DFT results

Task: estimate the ωB97M-V/SMD//B3LYP-D4 result for the first intermediate in the aqueous cleavage of the Si-Si bond of Si(OH)F-Si on an edge of a ten-atom cage cut from silicon and capped with H, as on a (100) face (a cluster model of silicon) by water (helped by NH3) (3 further explicit waters, etchant at 1 mol/L, associative path; at this point: adduct).
Answer: Si-Si Wiberg bond order (bond to the leaving group) 0.86, intrinsic atomic orbital charge on the central Si 1.26 e and intrinsic atomic orbital charge on the leaving Si -0.05 e

Q: What does r2SCAN give for wurtzite Al0.75Sc0.25N with As on 8.33% of the anion sites (stress-free, one quasi-random Al36Sc12N44As4 cell, uniform polarization reversal through the layered hexagonal structure) (remark: the same calculation in r2SCAN+rVV10 missed its lab check; real films switch at far lower fields)?
A: The intrinsic coercive field from the path's steepest slope (forward) is 26.1 MV/cm and the intrinsic coercive field from the path's steepest slope (backward) is 24.1 MV/cm.

Task: estimate the HSE06 result for Ir at the Sn position (Ir_Sn) in rutile SnO₂ (net spin 2 μB at charge +1 and 1 μB at charge 0) (remark: such barriers missed their lab check, and real ones can be far lower).
Answer: classical capture barrier from the configuration-coordinate curves (electron capture at charge +1) 0.08 eV, Marcus capture barrier (electron capture at charge +1) 0.08 eV, classical capture barrier from the configuration-coordinate curves (hole capture at charge 0) 0.42 eV and Marcus capture barrier (hole capture at charge 0) 0.41 eV

Task: estimate the rev-vdW-DF2 result for AlH(dmap) adsorbed on Al/Cu-terminated η2-CuAl(001) (axes b < c < a) (dmap: 1-dimethylamino-2-propoxide).
Answer: C-O bond length within the adsorbate 1.43 Å, Al-N bond length within the adsorbate 2.10 Å, longest C-N bond length within the adsorbate 1.49 Å and Al-H bond length within the adsorbate 1.81 Å